DFT results

r2SCAN gives YNi6As4 (space group P-6m2) an interband ε2 at 3 eV of 12 and an interband ε2 at 5 eV of 9.7. r2SCAN predicts that ordered GdBeGe0.5Si0.5 (space group P-6m2) has an interband ε2 at 0.5 eV of 1.5, an interband ε2 at 0.75 eV of 1.5, an interband ε2 at 1 eV of 3.9, an interband ε2 at 1.25 eV of 9.0, an interband ε2 at 1.5 eV of 16 and an interband ε2 at 2 eV of 18. r2SCAN predicts that Fr4Pa3O10 (space group I4/mmm) has an interband ε2 at 3 eV of 0.00 and an interband ε2 at 5 eV of 2.4. r2SCAN gives CaAu4Al3 (space group P4/mmm) an interband ε2 at 0.5 eV of 76, an interband ε2 at 0.75 eV of 71, an interband ε2 at 1 eV of 56, an interband ε2 at 1.25 eV of 35, an interband ε2 at 1.5 eV of 28 and an interband ε2 at 2 eV of 16.